First-principles data

SbGaN2 [R3m] | DFT (PBE) | lowest optical phonon at the zone centre (negative if imaginary): 59.33 cm⁻¹
orthorhombic GeO4Zr [Cmmm, #65], uniaxial strain ε = +3% along [100] | DFT (PBEsol) | lowest optical phonon at the zone centre (negative if imaginary): 142.8 cm⁻¹